First-principles data

## amorphous Ga-Zn-O with Ga:Zn = 2:1, Ga atom (bonded to 4 O; 3.46 Å from the defect) at an O vacancy holding one H (charge +1; as H on metal; the missing O was bonded to 3 Ga; nearest metals Ga at 1.8 Å, Ga at 1.9 Å, Ga at 2.9 Å, Ga at 3.5 Å and Zn at 3.5 Å)
LAK on r²SCAN geometries results
remark: such values missed their lab check; a learned potential made the glass; the sign means little, as η is near 1
nuclear quadrupole coupling constant C_Q of ⁷¹Ga: 7.9 MHz

## amorphous Ga-Zn oxide (Ga:Zn = 5:1), Ga atom (bonded to 5 O at 1.85 to 2.05 Å), defect-free, quenched sample 5
r²SCAN with semicore states results
remark: such values missed their lab check; a learned potential made the glass
nuclear quadrupole coupling constant C_Q of ⁷¹Ga: -19.2 MHz